First-principles data

Task: estimate the DFT (r2SCAN) result for a Zn atom (bonded to 4 O; 3.78 Å from the defect) at an O vacancy (charge 0; the missing O was bonded to 2 In, 1 Ga and 1 Zn; nearest metals In at 1.9 Å, Zn at 2.0 Å, Ga at 2.0 Å, In at 2.1 Å and Zn at 3.3 Å) in amorphous InGaZnO4 (remark: not checked against measurements; a learned potential made the glass; with the core hole its sign may differ).
Answer: ΔEB(Zn 1s, initial state) with respect to the pristine-film Zn average 0.25 eV and Zn 1s binding energy shift in the initial-state approximation, relative to the same atom without the defect 0.15 eV